compound & space group & system & functional & result \\
\hline
CaY2Au2 & P4/mbm & 197Au Mössbauer spectrum & r2SCAN meta-GGA & QS(Au) -1.85 mm/s; main component V$_{zz}$ of the EFG tensor at Au -16.4 ×10²¹ V/m²; EFG asymmetry parameter η at the Au site 0.64 \\
Fe$_3$Ir & P6$_3$/mmc, hexagonal & 193Ir Mössbauer spectroscopy & r2SCAN meta-GGA & QS(Ir) -0.74 mm/s; main component V$_{zz}$ of the EFG tensor at Ir -4.36 ×10²¹ V/m²; EFG asymmetry parameter η at the Ir site 0.79 \\
CsAuSnSe3 & C2/m & 197Au Mössbauer spectrum & r2SCAN+rVV10 & QS(Au) -5.49 mm/s; main component V$_{zz}$ of the EFG tensor at Au -51.8 ×10²¹ V/m²; EFG asymmetry parameter η at the Au site 0.07 \\
HfRhAu & I4mm, tetragonal & 197Au Mössbauer spectroscopy & r2SCAN meta-GGA & QS(Au) -2.74 mm/s; main component V$_{zz}$ of the EFG tensor at Au -25.8 ×10²¹ V/m²; EFG asymmetry parameter η at the Au site 0.00 \\
Au2InBi & Pmmn & 197Au Mössbauer spectrum & r2SCAN meta-GGA & QS(Au) -1.79 mm/s; main component V$_{zz}$ of the EFG tensor at Au -16.8 ×10²¹ V/m²; EFG asymmetry parameter η at the Au site 0.03 \\
AgAu2GeTe4 & I-42m & 197Au Mössbauer spectrum & r2SCAN+rVV10 & QS(Au) -0.19 mm/s; main component V$_{zz}$ of the EFG tensor at Au -1.78 ×10²¹ V/m²; EFG asymmetry parameter η at the Au site 0.00 \\
LaGd$_2$Mg$_3$Pd$_2$Au & Amm2, orthorhombic & 197Au Mössbauer spectroscopy & r2SCAN meta-GGA & QS(Au) 0.77 mm/s; main component V$_{zz}$ of the EFG tensor at Au 7.17 ×10²¹ V/m²; EFG asymmetry parameter η at the Au site 0.19 \\
Mg2Pd4AuSb & R-3m & 197Au Mössbauer spectrum & r2SCAN meta-GGA & QS(Au) 0.04 mm/s \\
Mg$_2$Au$_2$Sn & P4/mbm, tetragonal & 197Au Mössbauer spectroscopy & r2SCAN meta-GGA & QS(Au) -1.07 mm/s; main component V$_{zz}$ of the EFG tensor at Au -8.99 ×10²¹ V/m²; EFG asymmetry parameter η at the Au site 0.86 \\
6H-perovskite Ba$_3$TiIr$_2$O$_9$ & - & 193Ir Mössbauer spectroscopy & r2SCAN meta-GGA & QS(Ir) 1.34 mm/s; main component V$_{zz}$ of the EFG tensor at Ir 8.69 ×10²¹ V/m²; EFG asymmetry parameter η at the Ir site 0.00 \\
Y$_3$Pd$_2$Au & P2$_1$/m, monoclinic & 197Au Mössbauer spectroscopy & r2SCAN meta-GGA & QS(Au) -2.09 mm/s; main component V$_{zz}$ of the EFG tensor at Au -18.3 ×10²¹ V/m²; EFG asymmetry parameter η at the Au site 0.68 \\
YTiIr$_2$Ga & I$\bar{4}$m2, tetragonal & 193Ir Mössbauer spectroscopy & r2SCAN meta-GGA & QS(Ir) -5.62 mm/s; main component V$_{zz}$ of the EFG tensor at Ir -35.0 ×10²¹ V/m²; EFG asymmetry parameter η at the Ir site 0.50 \\
Pd2Cu2Ag2Au & C2/m & 197Au Mössbauer spectrum & r2SCAN meta-GGA & QS(Au) -0.93 mm/s; main component V$_{zz}$ of the EFG tensor at Au -8.75 ×10²¹ V/m²; EFG asymmetry parameter η at the Au site 0.13 \\
CaIrPN & P4/nmm, tetragonal & 193Ir Mössbauer spectroscopy & r2SCAN meta-GGA & QS(Ir) 0.68 mm/s; main component V$_{zz}$ of the EFG tensor at Ir 4.43 ×10²¹ V/m²; EFG asymmetry parameter η at the Ir site 0.00 \\
LiAuIn2Te4 & I-42m & 197Au Mössbauer spectrum & r2SCAN+rVV10 & QS(Au) -0.27 mm/s; main component V$_{zz}$ of the EFG tensor at Au -2.51 ×10²¹ V/m²; EFG asymmetry parameter η at the Au site 0.00 \\
Ba$_3$Au$_2$Bi$_2$ & C2/m, monoclinic & 197Au Mössbauer spectroscopy & r2SCAN+rVV10 & QS(Au) 3.96 mm/s; main component V$_{zz}$ of the EFG tensor at Au 37.2 ×10²¹ V/m²; EFG asymmetry parameter η at the Au site 0.12 \\
CaAu$_4$Ga$_2$ & I4/mmm, tetragonal & 197Au Mössbauer spectroscopy & r2SCAN meta-GGA & QS(Au) 1.24 mm/s; main component V$_{zz}$ of the EFG tensor at Au 10.4 ×10²¹ V/m²; EFG asymmetry parameter η at the Au site 0.85 \\
Au2Zn3 & Cmcm & 197Au Mössbauer spectrum & r2SCAN meta-GGA & QS(Au) -1.29 mm/s; main component V$_{zz}$ of the EFG tensor at Au -12.1 ×10²¹ V/m²; EFG asymmetry parameter η at the Au site 0.20 \\
NaAgIrF$_6$ & P$\bar{3}$1c, trigonal & 193Ir Mössbauer spectroscopy & r2SCAN meta-GGA & QS(Ir) -6.35 mm/s; main component V$_{zz}$ of the EFG tensor at Ir -41.2 ×10²¹ V/m²; EFG asymmetry parameter η at the Ir site 0.04 \\
2H-AuAlO$_2$ & P6$_3$/mmc, hexagonal & 197Au Mössbauer spectroscopy & r2SCAN meta-GGA & QS(Au) -1.35 mm/s; main component V$_{zz}$ of the EFG tensor at Au -12.7 ×10²¹ V/m²; EFG asymmetry parameter η at the Au site 0.00 \\
Ba2CuAuP2 & P-6m2 & 197Au Mössbauer spectrum & r2SCAN+rVV10 & QS(Au) 6.34 mm/s; main component V$_{zz}$ of the EFG tensor at Au 59.8 ×10²¹ V/m²; EFG asymmetry parameter η at the Au site 0.00 \\
Hf$_7$AuC$_5$ & Cmcm, orthorhombic & 197Au Mössbauer spectroscopy & r2SCAN meta-GGA & QS(Au) 3.78 mm/s; main component V$_{zz}$ of the EFG tensor at Au 33.4 ×10²¹ V/m²; EFG asymmetry parameter η at the Au site 0.64 \\
ordered AuIn$_{1.5}$Al$_{0.5}$ & P$\bar{4}$m2, tetragonal & 197Au Mössbauer spectroscopy & r2SCAN meta-GGA & QS(Au) -0.18 mm/s; main component V$_{zz}$ of the EFG tensor at Au -1.67 ×10²¹ V/m²; EFG asymmetry parameter η at the Au site 0.42 \\
Mg$_3$RhIr$_2$In$_3$ & P$\bar{6}$2m, hexagonal & 193Ir Mössbauer spectroscopy & r2SCAN meta-GGA & QS(Ir) -0.16 mm/s; main component V$_{zz}$ of the EFG tensor at Ir -1.02 ×10²¹ V/m²; EFG asymmetry parameter η at the Ir site 0.00 \\
TiNb$_2$Au & P4mm, tetragonal & 197Au Mössbauer spectroscopy & r2SCAN meta-GGA & QS(Au) -2.31 mm/s; main component V$_{zz}$ of the EFG tensor at Au -21.8 ×10²¹ V/m²; EFG asymmetry parameter η at the Au site 0.00 \\
YSc$_2$AuO & P4/mmm, tetragonal & 197Au Mössbauer spectroscopy & r2SCAN meta-GGA & QS(Au) -0.11 mm/s; main component V$_{zz}$ of the EFG tensor at Au -1.08 ×10²¹ V/m²; EFG asymmetry parameter η at the Au site 0.00 \\
Y$_3$AgAu$_2$Zn$_2$In & Amm2, orthorhombic & 197Au Mössbauer spectroscopy & r2SCAN meta-GGA & QS(Au) 2.96 mm/s; main component V$_{zz}$ of the EFG tensor at Au 27.7 ×10²¹ V/m²; EFG asymmetry parameter η at the Au site 0.22 \\
Ca$_2$ScIrO$_6$ & C2/m, monoclinic & 193Ir Mössbauer spectroscopy & r2SCAN meta-GGA & QS(Ir) 1.42 mm/s; main component V$_{zz}$ of the EFG tensor at Ir 9.18 ×10²¹ V/m²; EFG asymmetry parameter η at the Ir site 0.12 \\
iridium (Ir) & R$\bar{3}$m, rhombohedral & 193Ir Mössbauer spectroscopy & r2SCAN meta-GGA & QS(Ir) -0.14 mm/s; main component V$_{zz}$ of the EFG tensor at Ir -0.88 ×10²¹ V/m²; EFG asymmetry parameter η at the Ir site 0.00 \\
Cr2Pd6Au & Fmmm & 197Au Mössbauer spectrum & r2SCAN meta-GGA & QS(Au) -0.94 mm/s; main component V$_{zz}$ of the EFG tensor at Au -8.81 ×10²¹ V/m²; EFG asymmetry parameter η at the Au site 0.11 \\
Hf$_6$IrSn$_2$ & P$\bar{6}$2m, hexagonal & 193Ir Mössbauer spectroscopy & r2SCAN meta-GGA & QS(Ir) 7.18 mm/s; main component V$_{zz}$ of the EFG tensor at Ir 46.6 ×10²¹ V/m²; EFG asymmetry parameter η at the Ir site 0.00 \\
Ba$_2$PtIrN$_2$ & Pmmm, orthorhombic & 193Ir Mössbauer spectroscopy & r2SCAN meta-GGA & QS(Ir) -8.53 mm/s; main component V$_{zz}$ of the EFG tensor at Ir -55.3 ×10²¹ V/m²; EFG asymmetry parameter η at the Ir site 0.08 \\